DFT results

r2SCAN+rVV10 predicts that Cd2GeS4 (space group I-42m, #121) has a field gradient Vzz (S) of 11.8 ×10²¹ V/m², a field gradient's asymmetry (S) of 0.65, a quadrupole coupling size (S) of 19.9 MHz and a highest NQR line (S) of 10.6 MHz.
r²SCAN predicts that CaFe4B4 (space group P4_2/n, #86) has a field gradient Vzz (Ca) of 5.25 ×10²¹ V/m², a field gradient's asymmetry (Ca) of 0.00, a quadrupole coupling size (Ca) of 5.18 MHz, a highest NQR line (Ca) of 1.11 MHz, a field gradient Vzz (Fe) of -6.64 ×10²¹ V/m² and a field gradient's asymmetry (Fe) of 0.69.
r2SCAN+rVV10 gives Cu2SnTe3 (space group Imm2, #44) a field gradient Vzz (Cu) of 1.78 ×10²¹ V/m², a field gradient's asymmetry (Cu) of 0.64, a quadrupole coupling size (Cu) of 9.48 MHz, a highest NQR line (Cu) of 5.05 MHz, a field gradient Vzz (Sn) of -7.81 ×10²¹ V/m² and a field gradient's asymmetry (Sn) of 0.75.
r²SCAN gives Pt2AgZn6 (space group C2/m, #12) a field gradient Vzz (Ag) of 7.33 ×10²¹ V/m² and a field gradient's asymmetry (Ag) of 0.21.
r²SCAN gives Zr2Se2S (space group C2/m, #12) a field gradient Vzz (Se) of 1.61 ×10²¹ V/m², a field gradient's asymmetry (Se) of 0.31, a field gradient Vzz (S) of 0.87 ×10²¹ V/m², a field gradient's asymmetry (S) of 0.57, a quadrupole coupling size (S) of 1.46 MHz and a highest NQR line (S) of 0.767 MHz.
r²SCAN gives Ca3Ga3Ge2 (space group Cmcm) a field gradient Vzz (Ge) of -6.10 ×10²¹ V/m², a field gradient's asymmetry (Ge) of 0.48, a quadrupole coupling size (Ge) of 28.9 MHz and a highest NQR line (Ge) of 4.73 MHz.
r²SCAN gives LiCdInF6 (space group P42nm) a field gradient Vzz (In) of 4.58 ×10²¹ V/m², a field gradient's asymmetry (In) of 0.77, a quadrupole coupling size (In) of 85.6 MHz and a highest NQR line (In) of 13.6 MHz.
r²SCAN predicts that KTaV2O8 (space group Pnma) has a field gradient Vzz (K) of 1.14 ×10²¹ V/m², a field gradient's asymmetry (K) of 0.69, a quadrupole coupling size (K) of 1.66 MHz, a highest NQR line (K) of 0.895 MHz, a field gradient Vzz (Ta) of -4.28 ×10²¹ V/m² and a field gradient's asymmetry (Ta) of 0.78.
r²SCAN gives TiWNi14 (space group P4/mmm, #123) a field gradient Vzz (Ti) of -0.59 ×10²¹ V/m², a field gradient's asymmetry (Ti) of 0.00, a quadrupole coupling size (Ti) of 3.54 MHz and a highest NQR line (Ti) of 0.759 MHz.
r²SCAN gives Ni3ZnB2 (space group C2/m) a field gradient Vzz (Zn) of -3.85 ×10²¹ V/m², a field gradient's asymmetry (Zn) of 0.18, a quadrupole coupling size (Zn) of 11.4 MHz and a highest NQR line (Zn) of 3.38 MHz.
r2SCAN+U predicts that BaInMoF6 (space group P-3) has a field gradient Vzz (Ba) of 6.66 ×10²¹ V/m², a field gradient's asymmetry (Ba) of 0.00, a quadrupole coupling size (Ba) of 38.0 MHz, a highest NQR line (Ba) of 19.0 MHz, a field gradient Vzz (Mo) of 2.89 ×10²¹ V/m² and a field gradient's asymmetry (Mo) of 0.00.
r²SCAN predicts that ordered W0.5Mo0.5Rh (space group Pmm2, #25) has a field gradient Vzz (W) of -9.79 ×10²¹ V/m², a field gradient's asymmetry (W) of 0.68, a field gradient Vzz (Mo) of -6.43 ×10²¹ V/m², a field gradient's asymmetry (Mo) of 0.24, a quadrupole coupling size (Mo) of 3.42 MHz and a highest NQR line (Mo) of 1.01 MHz.
r²SCAN gives La2Ga2Al5 (space group P4/mmm, #123) a field gradient Vzz (Ga) of 0.01 ×10²¹ V/m².
r²SCAN predicts that Ta2Fe3Ge (space group P6_3/mmc, #194) has a field gradient Vzz (Ta) of -12.7 ×10²¹ V/m², a field gradient's asymmetry (Ta) of 0.00, a quadrupole coupling size (Ta) of 971 MHz, a highest NQR line (Ta) of 208 MHz, a field gradient Vzz (Fe) of 3.30 ×10²¹ V/m² and a field gradient's asymmetry (Fe) of 0.75.
r²SCAN predicts that PtSc6O12 (space group R-3) has a field gradient Vzz (Sc) of -5.05 ×10²¹ V/m², a field gradient's asymmetry (Sc) of 0.54, a quadrupole coupling size (Sc) of 26.9 MHz and a highest NQR line (Sc) of 5.58 MHz.
r²SCAN gives Ti2Ir2PdCuAl2 (space group P-4m2, #115) a field gradient Vzz (Ti) of 0.60 ×10²¹ V/m², a field gradient's asymmetry (Ti) of 0.98, a quadrupole coupling size (Ti) of 3.61 MHz, a highest NQR line (Ti) of 0.693 MHz, a field gradient Vzz (Pd) of 0.61 ×10²¹ V/m² and a field gradient's asymmetry (Pd) of 0.00.